Calculated properties

* monoclinic MgZnO2 (#12), (010)-oriented surface, 4.6 Å film: LDA (remark: doubtful: it includes the strain energy of another functional's geometry) surface energy γ 2.26 J/m2
* orthorhombic GeSc2SeTe3 (#44), (010)-oriented surface, 8.7 Å film: r2SCAN surface energy γ 0.32 J/m2
* A-type Y2O3, (0001)-oriented surface, 11.8 Å film: PBEsol surface energy γ 0.86 J/m2 [experiment: Y2O3 (cubic, Ia-3): mean surface energy = 1.66 J/m² (surface enthalpy)]
* HfTaSi (Fmmm), (110) surface, 6.7 Å film: LDA (remark: doubtful: it includes the strain energy of another functional's geometry) surface energy γ 2.74 J/m2
* orthorhombic Li2CuO2 (#71), (010)-oriented surface, 7.4 Å film: PBE (remark: doubtful: it includes the strain energy of another functional's geometry) surface energy γ 0.61 J/m2
* rhombohedral Na2Li4InSb (#166), (10-10)-oriented surface, 6.9 Å film: PBE (remark: doubtful: it includes the strain energy of another functional's geometry) surface energy γ 0.64 J/m2
* antifluorite Li2Se, (111)-oriented surface, 6.9 Å film: LDA surface energy γ 0.40 J/m2
* cubic Cs2GeI6 (#225), (111)-oriented surface, 19.6 Å film: r2SCAN (remark: doubtful: it includes the strain energy of another functional's geometry) surface energy γ 0.07 J/m2
* zinc-blende AlAs (#216), (110)-oriented surface, 16.1 Å film: revPBE+D3(BJ) surface energy γ 1.13 J/m2
* tetragonal W3Mo2 (#139), (110)-oriented surface, 8.9 Å film: PBEsol surface energy γ 3.41 J/m2
* RuO2 (Pa-3), (001) surface, 7.2 Å film: RPBE (remark: doubtful: it includes the strain energy of another functional's geometry) surface energy γ 1.30 J/m2
* rock-salt PbSe (Fm-3m), (110) surface, 4.4 Å film: PBEsol surface energy γ 0.28 J/m2
* orthorhombic HfSnO4 (#65), (100)-oriented surface, 10.3 Å film: LDA (remark: doubtful: it includes the strain energy of another functional's geometry) surface energy γ 1.28 J/m2
* rhombohedral TiCrC2 (#166), (11-20)-oriented surface, 4.4 Å film: PBEsol (remark: doubtful) surface energy γ 3.26 J/m2
* orthorhombic ZrSi2 (#63), (001)-oriented surface, 7.3 Å film: PBE (remark: doubtful: it includes the strain energy of another functional's geometry) surface energy γ 1.53 J/m2
* orthorhombic ZrTiSi4 (#38), (010)-oriented surface, 3.6 Å film: PET-OMat-S (machine-learned potential) surface energy γ 1.88 J/m2
* CoCuAl2 (P4/mmm), (110) surface, 6.1 Å film: MACE-MPA-0 (machine-learned potential) surface energy γ 1.50 J/m2
* fcc La (Fm-3m), (001) surface, 20.6 Å film: PBEsol surface energy γ 0.84 J/m2
* Cd3Zn2S3Se2 (R3m), (11-20) surface, 4.0 Å film: r2SCAN surface energy γ 0.33 J/m2
* hexagonal Ca3SSe2 (#187), (11-20)-oriented surface, 10.2 Å film: PET-OMat-S (machine-learned potential) surface energy γ 0.70 J/m2
* L10 CuNi, (110)-oriented surface, 15.7 Å film: r2SCAN surface energy γ 2.20 J/m2
* tetragonal IrO2 (#136), (001)-oriented surface, 4.7 Å film: PBE surface energy γ 2.64 J/m2
* hexagonal Ti2PBr (#187), (11-20)-oriented surface, 6.7 Å film: SevenNet-l3i5 (machine-learned potential) surface energy γ 1.06 J/m2
* rock-salt LaSe, (110)-oriented surface, 6.3 Å film: MACE-MPA-0 (machine-learned potential) surface energy γ 0.81 J/m2